Simulation summary

In the lab, PdSi (Pnma) shows a formation enthalpy of -57.8 kJ/mol. When PdSi (P4/nmm) is calculated with DFT-LDA, the formation energy per atom is -0.59 eV/atom. When CrMoAu10 (C2/m) is calculated with DFT (PBEsol) (remark: doubtful), the formation energy per atom is 0.14 eV/atom.